We ran r2SCAN on Mo4TaNb in Cmmm (+3% shear strain between [100] and [001]) and found that its density of states within about 0.2 eV of the Fermi level is 0.412 states/eV per atom, its energy relative to the unstrained cell is 7.119 meV/atom and its shear stress is 4.632 GPa. We ran PET-OMat-S (machine-learned potential) on NiTa in P4/nmm and found that its shear modulus (Hill average) is 69.41 GPa, its Young's modulus (Hill average) is 187.0 GPa, its elastic constant C11 is 260.0 GPa, its elastic constant C12 is 218.7 GPa, its elastic constant C13 is 138.7 GPa and its elastic constant C33 is 322.4 GPa. We ran PBEsol on SrInClBr2 in P21/m (+2.4% biaxial strain in the (001) plane) and found that its energy relative to the unstrained cell is 2.684 meV/atom and its mean in-plane stress, positive in tension is 0.533 GPa. We ran PBEsol on β-mercuric sulfide (+2% biaxial strain in the (001) plane) and found that its lowest optical phonon at the zone centre (negative if imaginary) is 156.2 cm⁻¹. When Al4N3P in P3m1 (at 3 GPa) is calculated with PBEsol, the volume is 12 Å³/atom. We ran r2SCAN on La2CdO2 in I4/mmm (on the lattice of La2ZnO2) and found that its lowest optical phonon at the zone centre (negative if imaginary) is 78.64 cm⁻¹. When MoZrS3Te in P3m1 is calculated with HSE06+D3(BJ) (remark: without LO-TO splitting), the top optical phonon is 474 cm-1. When Zn2SSe in P-4m2 is calculated with WC, the energy of formation is -0.7 eV/atom.